With r2SCAN+rVV10, we obtain for amorphous Y oxynitride with 7% N (remark: a learned potential made the glass) a ρ of 5.019 g/cm3, a Young modulus of 111 GPa, a ⟨CN_cation⟩ of 5.88, a mean bond length of 2.284 Å and a formation energy per atom of -3.62 eV per atom. With r2SCAN+rVV10, we obtain for amorphous Hf0.6Ba0.4O0.64N0.64 (remark: a learned potential made the glass) a ρ of 7.585 g/cm3, a Young modulus of 75.8 GPa, a ⟨CN_cation⟩ of 5.62, a mean bond length of 2.425 Å and a formation energy per atom of -2.47 eV per atom. With r2SCAN+rVV10, we obtain for amorphous (PbO)0.578(Nb2O5)0.156(HfO2)0.266 (remark: a learned potential made the glass) a ρ of 7.546 g/cm3, a Young modulus of 50.3 GPa, a ⟨CN_cation⟩ of 5.46, a mean bond length of 2.235 Å and a formation energy per atom of -2.49 eV per atom. Calculations on amorphous Sb21Te36Se43 (at.%) with r2SCAN+rVV10 (remark: a learned potential made the glass) yield a ρ of 5.372 g/cm3, a Young modulus of 18.6 GPa, a mean bond length of 2.688 Å and a formation energy per atom of -0.0313 eV per atom. Calculations on amorphous Si56Al23Mg21 oxide with r2SCAN+rVV10 (remark: a learned potential made the glass) yield a ρ of 2.587 g/cm3, a Young modulus of 85.8 GPa, a ⟨CN_cation⟩ of 4.21, a mean bond length of 1.754 Å and a formation energy per atom of -3.01 eV per atom. Calculations on amorphous Sn37Zn30In19Mg14 oxide with r2SCAN+rVV10 (remark: a learned potential made the glass) yield a ρ of 6.127 g/cm3, a Young modulus of 123 GPa, a ⟨CN_cation⟩ of 5.32, a mean bond length of 2.072 Å and a formation energy per atom of -1.86 eV per atom. Calculations on amorphous (Ta2O5)0.754(HfO2)0.246 with r2SCAN+rVV10 (remark: a learned potential made the glass) yield a ρ of 7.442 g/cm3, a Young modulus of 91.9 GPa, a ⟨CN_cation⟩ of 5.71, a mean bond length of 1.976 Å and a formation energy per atom of -3.10 eV per atom. With r2SCAN+rVV10, we obtain for amorphous (TiO2)0.837(Ta2O5)0.163 (remark: a learned potential made the glass) a ρ of 5.273 g/cm3, a Young modulus of 108 GPa, a ⟨CN_cation⟩ of 5.62, a mean bond length of 1.947 Å and a formation energy per atom of -3.20 eV per atom.